{"compound": "tetragonal Sc2Rh4InAl (101) surface", "space_group": "#123", "system": "Rh-terminated, with 2 Sc beneath and, on the other side, Rh-terminated, with InAl beneath", "method": "DFT (r2SCAN)", "mean surface energy [J/m²]": 2.13, "mean tensile surface stress averaged over directions [N/m]": 1.8}
{"compound": "orthorhombic Sr5Zr3F22 (001) surface", "space_group": "#18", "system": "Sr-terminated, with Sr and 2 F beneath", "method": "DFT (r2SCAN)", "tensile surface stress averaged over directions [N/m]": 0.0}
{"compound": "PtOF2", "space_group": "Pca21", "system": "(010) surface, ending in F over F and Pt", "method": "r2SCAN+rVV10", "outer atoms move out from slab middle (F) [Å]": 0.00}
{"compound": "rhombohedral HfS2", "space_group": "#166", "system": "niobium on the hafnium site, in the growth that favours it most", "method": "r2SCAN+rVV10 with HSE06 band edges", "formation energy with Fermi level in mid gap [eV]": 0.70}